| crystal | symmetry | system | functional | remark | result |
|---|---|---|---|---|---|
| the reaction Al(CH3CH(CH3)O)I2* → AlI2* + CH3CH(CH3)O* on Al-terminated Al3Ti(110) | - | - | rev-vdW-DF2 | - | Al-O distance in the transition state (breaking bond) 2.65 Å; magnitude of the transition state's imaginary frequency (rigid slab) 200 cm-1; net Bader charge on the adsorbate in the transition state -1.53 e; zero-point correction to the forward barrier -0.03 eV |
| bare ruthenium (0001) substrate compared with AlN(0001) whose uppermost Al sites are 75% NH2-capped and 25% NH3-capped | - | initial uptake of bis(ethylcyclopentadienyl)ruthenium after the inhibitor acetic acid (100 Pa; a layer with a one-molecule gap in each cell wherever it stays), precursor pressure at the surface 10 Pa | transition-state theory on r2SCAN+rVV10 (no better than guessing on published processes) | this method missed its lab check on sticking probabilities; first steps on ideal surfaces, not a film's selectivity; this approach missed its lab check on selectivity; uptake on AlN may be too low; uptake on Ru(0001) is rough | log10 of the uptake rate on Ru(0001) over that on AlN (150 °C) 28.5; log10 of the uptake rate on Ru(0001) over that on AlN (250 °C) 22.8; log10 of the uptake rate on Ru(0001) over that on AlN (350 °C) 19.0 |
| gas-phase dissociative electron attachment e⁻ + Cu(PMe3) → Cu⁻ + PMe3 | - | - | ωB97M-V//ωB97X-D3(BJ) | not checked against measurements | thermochemical threshold energy at 0 K -0.31 eV |
| O vacancy near the interface of SiO2 on Si(001) under 1.5% biaxial compression | - | 0.3 Å into the Si from interface 1, at a site bonded to 2 Si, Fermi level at the VBM of Si, against O2 molecules | HISS | one site in one model; not checked against measurements | formation energy (charge 0) 5.15 eV |
| the reaction AlCl* + H* → Al* + HCl* on Mo(110) | - | - | rev-vdW-DF2 | this method puts whole depositions too far uphill | reaction energy (each species adsorbed separately) 2.13 eV |
| the transition state of the gas-phase addition MoOCl4 + BH3 → MoH(BH2O)Cl4 | - | singlet path, step 1 of 2 | ωB97X-D3(BJ) | - | magnitude of the imaginary frequency 138 cm-1; total Hirshfeld charge on the first reactant's atoms 0.19 e |
| HCHO adsorbed on a bare anatase TiO2(101) slab | - | undissociated, 0.86 molecules/nm² | r2SCAN+rVV10 | - | adsorption energy (negative if bound) -1.08 eV |
| intermetallic Al2Ti | Cmmm | hop of a host Al atom into an adjacent Al vacancy, Al(2b) → Al(4j) jump, 2.88 Å, fractional vector (0, -0.17, 0.5), a < b | PBEsol + a wind-force scattering model | the same calculation in r2SCAN missed its lab check; the scattering model may not suit this case; its sign is often wrong in transition metals | electron-wind coefficient K, the wind's effective charge times the resistivity (negative if pushed along the electron flow) (current along the jump) -51 μΩ cm |
| otherwise H-terminated Si(110) | - | reaction SiH2Cl2(g) → SiHCl2* + H* (dissociative adsorption) at two bonded surface atoms (bare Ge and bare Ge), 1.25 nm² surface cell | r2SCAN+rVV10 | - | length of the new Si-Ge bond in the product 2.40 Å; length of the new H-Ge bond in the product 1.54 Å |
| reaction Al(N(CH3)2)(Cp)* → Al(N(CH3)2)* + (Cp)* on Al-terminated γ-TiAl(110) | - | - | rev-vdW-DF2 | this method missed its lab check | activation barrier from the adsorbed reactant 0.84 eV |
| intermetallic Pt3Ga | I4/mcm | after r2SCAN structural relaxation | LAK | the lattice has imaginary phonons at 295 K in one or more functionals | ballistic conductance per area (across the (001) plane) 0.507 ×10¹⁵ S/m²; ballistic conductance per area (across the (100) plane) 0.583 ×10¹⁵ S/m²; ballistic conductance per area (across the (110) plane) 0.602 ×10¹⁵ S/m²; ballistic conductance per area (across the (101) plane) 0.582 ×10¹⁵ S/m²; ballistic conductance per area (across the (111) plane) 0.591 ×10¹⁵ S/m² |
| CHCHCH* on Si-terminated CoSi2(111) | - | - | rev-vdW-DF2 | - | shortest bond from adsorbate C to surface Si 1.87 Å; shortest bond from adsorbate C to surface Co 2.06 Å; longest C-H bond length within the adsorbate 1.10 Å; longest C-C bond length within the adsorbate 1.44 Å |
| B2 IrAl | Pm-3m | after r2SCAN structural relaxation | r2SCAN + Boltzmann transport with a constant relaxation time | this method missed its lab check on Hall coefficients for a constant mean free path; the mean Hall coefficient's sign depends on the scattering that is assumed | ordinary weak-field Hall coefficient at 295 K (negative if electron-like) 0.379 ×10⁻¹⁰ m³/C |
| diamond cubic silicon | - | tantalum in an interstitial position, charge +1, spin 1, about C3v symmetry, nucleus: Si with 4 Si at 2.34 to 2.35 Å, 4.54 Å from the atom with the most spin, mean of 6 alike | r2SCAN on HSE06 geometries | the ground state is unsure; sensitive to the k-mesh | net spin on the atom (in its Voronoi cell) 0.005 electrons |
| SiH2(NHtBu)2 adsorbed on amorphous SiO2 with 4.1 Si-CH3 per nm² | - | undissociated, 0.69 molecules/nm² | r2SCAN+rVV10 | one small patch, and a learned potential made the glass | net Bader charge on the adsorbate 0.01 e; vacuum level shift on adsorption 0.19 eV |
| β-silicon nitride | - | oxygen in an interstitial position neighboring an aluminum substitutional on silicon, charge 0, spin 1/2, about C1 symmetry, nucleus: N with 1 O at 1.44 Å, 2 Si at 1.78 to 1.81 Å and 1 Al at 1.99 Å, 1.44 Å from the atom with the most spin | PBEsol on HSE06 geometries | - | isotropic ¹⁴N hyperfine coupling a 1.61 MHz; axial ¹⁴N hyperfine coupling b (A∥ = a + 2b) 3.12 MHz; quadrupole coupling eQVzz/h of ¹⁴N 5.04 MHz; net spin on the atom (in its Voronoi cell) 0.049 electrons |
| reaction SiCH3* + H* → CH4* + Si* on Si-terminated hexagonal MoSi2(10-11) | - | - | optB88-vdW//rev-vdW-DF2 | the same calculation in rev-vdW-DF2 missed its lab check | activation barrier from the separately adsorbed reactants 2.18 eV |
| polar orthorhombic hafnium oxide | Pca2_1 | oxygen–hafnium divacancy, q = -3, S = 1/2, 3-fold coordinated O site with a mean Hf–O distance of 2.10 Å, approximate C1 symmetry | PBEsol on HSE06 geometries | the electron may be partly the host's own | net spin on all the Hf atoms 0.62 electrons; net spin on all the O atoms 0.38 electrons |
| CBrI⁺ + Br + 2e⁻ channel in electron ionization of gaseous CBr2I | - | - | CCSD(T)//ωB97X-D3(BJ) | not checked against measurements | thermochemical threshold energy at 0 K 10.77 eV |
| Cu2O(100) with 5.6 bridging OH per nm² (a model of copper's native oxide) | - | reaction EtOH → OEt* + H* (by O-H scission; EtOH = ethanol), 1.43 nm² cell, gas at 10 Pa | transition-state theory on rev-vdW-DF2//r2SCAN+rVV10 | this method missed its lab check on sticking probabilities; the product can fall back, so it assumes a further step that takes 1 s; with estimated vibrations | log10 of the net rate per site in s⁻¹, ignoring competing reactions (150 °C) -5.5; log10 of the net rate per site in s⁻¹, ignoring competing reactions (250 °C) -7.1; log10 of the net rate per site in s⁻¹, ignoring competing reactions (350 °C) -8.2; log10 of the net rate per site in s⁻¹, ignoring competing reactions (450 °C) -8.9 |
| bare GaN(10-10) | - | surface Ga atom (bonded to 3 N, and to O of the adsorbate; 0.1 Å above the adsorbate-free surface's top heavy atom) beside reacted MeOH (split into CH3O (on Ga) and H (on N)), coverage 1.01 per nm² | r2SCAN ΔSCF on r2SCAN+rVV10 geometries | its lab check passed, but had no case like this; other products may be lower | core-level Ga 2p3/2 binding-energy shift (relative to the substrate's own line) 0.13 eV; initial-state part of the Ga 2p3/2 shift (relative to the substrate's own line) -0.27 eV; final-state (screening) part of the Ga 2p3/2 shift (relative to the substrate's own line) 0.40 eV |
| wz-GaN with a cation-site Sc concentration of 8.33% | - | uniform switching path through layered-hexagonal, (0001) film, ε_biax = 0%, one quasirandom Ga44Sc4N48 cell | r2SCAN+rVV10 | - | volume per cation site (at the transition state) 22.32 Å³; c/a ratio (at the transition state) 1.565; calculated band gap (at the transition state) 2.44 eV |
| isolated Be⁰–Ru⁰ atom pair | - | zero of energy at infinitely separated atoms, lowest electronic state obtained | scalar-relativistic LDA | not checked against measurements | interaction energy (1.5 Å apart) -1.040 eV; interaction energy (1.6 Å apart) -2.173 eV; interaction energy (1.8 Å apart) -3.092 eV |
| (111)-oriented bixbyite Y2O3 with a bare surface | - | C atom (in C2H3O2; bonded to 2 O and C) of reacted acetic acid (split into C2H3O2 (on Y) and H (on O)), θ = 0.52 nm⁻² | r2SCAN ΔSCF on r2SCAN+rVV10 geometries | its lab check passed, but had no case like this; other products may be lower; less sure, as electrons probably drifted into a level that the hole pulls down | core-level C 1s binding energy (from the vacuum level of the adsorbate-free surface, calibrated to one measured line) 293.58 eV |
| initial complex formed between RuCl2(CO)2 and NH3 in the gas phase before the oxidative-addition step that yields RuH(NH2)Cl2(CO)2 | - | S = 0 | r2SCAN-D4//ωB97X-D3(BJ) | not checked against measurements | enthalpy at 298 K relative to the separated reactants -144.9 kJ/mol |
| amorphous indium gallium zinc oxide with an atomic ratio of In:Ga:Zn = 1:2:1 | - | O atom (bonded to 1 In, 1 Ga and 1 Zn; 2.98 Å from the defect) at an O vacancy holding one H (charge -1; as H on metal; the missing O was bonded to 1 In, 2 Ga and 1 Zn; nearest metals Ga at 1.6 Å, In at 1.8 Å, Ga at 2.1 Å, Zn at 2.6 Å and Zn at 3.6 Å) | r2SCAN | such values missed their lab check; a learned potential made the glass; metals trap two of the electrons, and in HSE06 such forms are almost never as stable as charge +1 | quadrupole coupling C_Q of ¹⁷O 4.79 MHz; field-gradient asymmetry η 0.79 |
| single Pt atom on suspended single-layer 1T-PtSe2 with one V_Se in the top face | - | at the transition state for crossing the sheet | r2SCAN+rVV10 | - | deformation energy of the sheet 2.64 eV |
| isolated Be⁰–Ni⁰ atom pair | - | classical trajectories on the repulsive branch of the lowest potential curve found, Ni impinging on stationary Be, laboratory impact energy | scalar-relativistic r2SCAN | not checked against measurements | nuclear stopping cross section (at 751 eV) 281 eV Å²; nuclear stopping cross section (at 2254 eV) 461 eV Å²; nuclear stopping cross section (at 7513 eV) 650 eV Å²; nuclear stopping cross section (at 22538 eV) 778 eV Å² |
| Ir (iridium) | Fm-3m | open step edge parallel to [11-2] between (111) terraces, non-reconstructed (243) vicinal slab, 1 ML step height, 8.1 Å terrace width | PBEsol | such dipoles came out smaller than the few measured ones | step dipole moment per period (positive if it lowers the work function) 0.376 D |
| bare monoclinic ZrO2(-111) | - | C atom (bonded to 3 H and C; one of 2 alike) of intact adsorbed iPrOH, coverage 0.75 per nm² | PBEsol ΔSCF on r2SCAN+rVV10 geometries | not checked against measurements | core-level C 1s binding-energy shift (relative to C bonded to 3 H and C in gaseous iPrOH) -0.33 eV |
| aqueous cleavage of the Si-O bond of Si(CH2Cl)(OH)2-OSiH3 (a cluster model of a low-k film or a silane's monolayer) by acid hydrolysis with H3O⁺ | - | 3 added explicit waters, c(etchant) = 1 mol/L, along the associative path | ωB97M-V/SMD//B3LYP-D4 | this method missed its lab check; probably too high, as the hydronium must stay beside the bond | gas-phase electronic part of the Gibbs energy barrier at 25 °C -15.5 kJ/mol; continuum solvation part of the Gibbs energy barrier at 25 °C 42.2 kJ/mol; zero-point part of the Gibbs energy barrier at 25 °C 6.3 kJ/mol; thermal enthalpy part of the Gibbs energy barrier at 25 °C -5.3 kJ/mol; entropic (-TΔS) part of the Gibbs energy barrier at 25 °C 65.9 kJ/mol |
| carbon solute at the Σ11[1-10](113) symmetrical tilt grain boundary in face-centered cubic rhodium | - | 1 solute atom per 0.84 nm² | r2SCAN | this method missed its lab check | segregation energy from an interstitial site in bulk Rh (negative if bound) (most stable site) -0.30 eV |